According to r2SCAN meta-GGA, the (120) surface of InGa4Sb5 (space group I-4) has an E_surf of 0.53 J m⁻².
At the r2SCAN meta-GGA level, the (111) surface of Cu3In5Sb2S6 (space group I-43m) (remark: may be polar) shows an E_surf of 0.52 J m⁻².
At the r2SCAN meta-GGA level, a Te15SeO48(01-15) slab (space group R-3) shows an E_surf of 1.30 J m⁻².
According to r2SCAN+U, the (001) surface of InCrO3 (space group Pnma) has an E_surf of 1.74 J m⁻².
According to r2SCAN+U+rVV10, a ReMoCsO7(11-1) slab (space group Cc) (remark: perhaps lowered by a distortion) has an E_surf of 0.51 J m⁻².
At the r2SCAN+rVV10 level, the (2-1-11) surface of Ba3Pb6Te2Se7 (space group P-31m) shows an E_surf of 0.44 J m⁻².
According to r2SCAN+rVV10, an AlGaNaAsTe2(100) slab (space group Pmm2) has an E_surf of 0.57 J m⁻².
According to r2SCAN meta-GGA, a ZnBeGe2As4(213) slab (space group I-4) (remark: may be polar) has an E_surf of 0.91 J m⁻².
At the r2SCAN meta-GGA level, a Na12Nb4O17(110) slab (space group Cm) shows an E_surf of 0.69 J m⁻².
At the r2SCAN meta-GGA level, the (001) surface of LuHf2ON3 (space group Cmcm) shows an E_surf of 1.44 J m⁻².
At the r2SCAN meta-GGA level, an Al10Ni5Fe4(100) slab (space group I4/m) shows an E_surf of 2.19 J m⁻².
At the r2SCAN+rVV10 level, a GaGeSe4(001) slab (space group I-42m) shows an E_surf of 0.14 J m⁻².
At the r2SCAN meta-GGA level, an Al2Nb3C(310) slab (space group P4132) shows an E_surf of 2.57 J m⁻².
At the r2SCAN meta-GGA level, a (110) slab of maleevite (BaSi2B2O8) shows an E_surf of 0.84 J m⁻².
According to r2SCAN meta-GGA, the (10-10) surface of V3Re4N5 (space group P-6m2) has an E_surf of 3.17 J m⁻².
At the r2SCAN+rVV10 level, a MgPbI4(100) slab (space group P2/m) shows an E_surf of 0.10 J m⁻².
According to r2SCAN+rVV10, a CuC12As4N12F31(100) slab (space group P1) (remark: perhaps lowered by a distortion) has an E_surf of 0.13 J m⁻².
According to r2SCAN meta-GGA, an InSrGe4N7(10-11) slab (space group P63mc) (remark: may be polar) has an E_surf of 1.85 J m⁻².
At the r2SCAN meta-GGA level, an AlCoSi(011) slab (space group Pnma) (non-spin-polarized) shows an E_surf of 1.63 J m⁻².
At the r2SCAN meta-GGA level, the (0001) surface of Li2MoN2 (space group P63/mmc) shows an E_surf of 0.16 J m⁻².
At the r2SCAN+rVV10 level, a (110) slab of beryllium fluoride (BeF2) (space group C2/m) shows an E_surf of 0.48 J m⁻².
At the r2SCAN+rVV10 level, a BiZrTh(110) slab (space group I4/mmm) shows an E_surf of 1.44 J m⁻².
At the r2SCAN+U+rVV10 level, a CuLiO2(100) slab (space group P21/c) shows an E_surf of 1.13 J m⁻².
At the r2SCAN+rVV10 level, a DyCsTe4(001) slab (space group P4/nbm) (remark: may be polar) shows an E_surf of 0.64 J m⁻².
At the r2SCAN+rVV10 level, an AlBe2SbTe2(010) slab (space group Cc) shows an E_surf of 0.61 J m⁻².
According to r2SCAN meta-GGA, a Rh2Ge3Te3(01-12) slab (space group R-3) (remark: may be polar) has an E_surf of 0.94 J m⁻².
According to r2SCAN+rVV10, an Al2CdSiSb4(001) slab (space group I-42m) (remark: may be polar) has an E_surf of 0.82 J m⁻².
At the r2SCAN meta-GGA level, the (102) surface of ZrVIr (space group Amm2) shows an E_surf of 2.59 J m⁻².
At the r2SCAN meta-GGA level, an AgHf16C12S8(0001) slab (space group R3m) shows an E_surf of 0.23 J m⁻².
According to r2SCAN meta-GGA, an AlLi8(210) slab (space group I4/mmm) has an E_surf of 0.56 J m⁻².
At the r2SCAN+rVV10 level, an Au2SiS3(101) slab (space group P-1) shows an E_surf of 0.25 J m⁻².
According to r2SCAN meta-GGA, the (100) surface of BaBeO2 (space group Cmcm) has an E_surf of 0.30 J m⁻².